DFT results

amorphous HfO2 with 6.7 OH/nm², reaction O-H* + Hf(NO3)4 → O-Hf(NO3)3* + HNO3 at a full inhibitor layer of butanethiol (bound by BuSH + OH* → C4H9S* + H2O; 3.3 per nm²), less one molecule per cell,, 1.19 nm² cell, gas at 10 Pa by transition-state theory on rev-vdW-DF2//r2SCAN+rVV10 (remark: not checked against measurements; a higher saddle may lie on the way; an unconfirmed saddle; one patch of a glass that a learned potential made; with estimated vibrations) -> Arrhenius activation energy E_a with the adsorbed state as initial state, T = 250 °C 0.46 eV, log10 of the first-order rate constant for reaction of the adsorbed species, in s⁻¹, at 250 °C 8.7, decadic logarithm of the reaction probability per incident molecule at 250 °C 0.0